Task: estimate the r2SCAN meta-GGA result for Fe$_{3}$Cu (Cmmm).
Answer: magnetization M 2.0 μB per atom